Formula; Symmetry; Method; Cell volume per atom [A^3/atom]
HfYSb; I4/mmm, no. 139; r²SCAN; 25
SnGe₂Si₆C; Cm, no. 8; r²SCAN; 20